DFT (r2SCAN) predicts that B2 MnNi (Pm3̄m) has a n(Mn 3d) per atom summed over filled states of 5.6, a manganese 3d band centre (filled states only, Fermi level at zero) of -3.09 eV, a n(Ni 3d) per atom summed over filled states of 8.8 and a nickel 3d band centre (filled states only, Fermi level at zero) of -2.93 eV. r2SCAN+rVV10 gives orthorhombic Ba₂BiAlTe₅ (Cmc2₁) a n(Ba 5p) per atom summed over filled states of 6.0, a VBM-referenced center of mass of the occupied Ba 5p partial DOS of -12.79 eV, a n(Bi 6s) per atom summed over filled states of 2.0, a VBM-referenced center of mass of the occupied Bi 6s partial DOS of -10.29 eV, a n(Bi 6p) per atom summed over filled states of 2.5 and a n(Al 3p) per atom summed over filled states of 1.9. DFT (r2SCAN) predicts that YCrB4 (Pbam) has a n(Y 4d) per atom summed over filled states of 2.0, an yttrium 4d band centre (filled states only, Fermi level at zero) of -3.98 eV, a n(Cr 3d) per atom summed over filled states of 4.9, a chromium 3d band centre (filled states only, Fermi level at zero) of -2.62 eV, a n(B 2p) per atom summed over filled states of 2.5 and a boron 2p band centre (filled states only, Fermi level at zero) of -4.39 eV. r2SCAN+rVV10 gives BiNiSe (P3m1) a n(Se 4p) per atom summed over filled states of 4.5 and a selenium 4p band centre (filled states only, Fermi level at zero) of -3.84 eV. DFT (r2SCAN) predicts that tetragonal Pd₄Cu₃Ga (I4/mmm) has a n(Ga 4p) per atom summed over filled states of 2.2 and a gallium 4p band centre (filled states only, Fermi level at zero) of -4.28 eV. DFT (r2SCAN) predicts that monoclinic BaAgGa (C2/m) has a n(Ga 4p) per atom summed over filled states of 2.8 and a gallium 4p band centre (filled states only, Fermi level at zero) of -1.90 eV. DFT (r2SCAN) predicts that hexagonal Ti₄InSnN₂ (P6̄m2) has a n(Sn 5s) per atom summed over filled states of 1.4, a tin 5s band centre (filled states only, Fermi level at zero) of -8.15 eV, a n(Sn 5p) per atom summed over filled states of 2.8, a tin 5p band centre (filled states only, Fermi level at zero) of -4.10 eV, a n(N 2p) per atom summed over filled states of 4.1 and a nitrogen 2p band centre (filled states only, Fermi level at zero) of -5.68 eV. DFT (r2SCAN) gives orthorhombic Y₃ThP₄ (Cmmm) a n(Y 4d) per atom summed over filled states of 1.9, a n(Th 6d) per atom summed over filled states of 2.6, a n(Th 5f) per atom summed over filled states of 0.6, a thorium 5f band centre (filled states only, Fermi level at zero) of -2.32 eV, a n(P 3p) per atom summed over filled states of 3.9 and a phosphorus 3p band centre (filled states only, Fermi level at zero) of -2.94 eV.